First-principles data

Calculations on a C atom (in C12H14O3Y; bonded to 3 H and C; one of 2 alike) of the adsorbed product of the step O-Y(MeCp)2* + O3 → O-Y(MeCp)(MeCpO3)* (earlier: Y(MeCp)3 binds at O-H and loses MeCp as MeCpH) on SiO₂(101) (α-cristobalite, single SiOH: 4.9 nm⁻²) (coverage 0.61 per nm²) with HSE06 ΔSCF on r²SCAN+rVV10 geometries (remark: not checked against measurements; the product may have lower forms) yield a core-level C 1s binding-energy shift (relative to C bonded to 3 H and C in gaseous Y(MeCp)3) of -0.44 eV.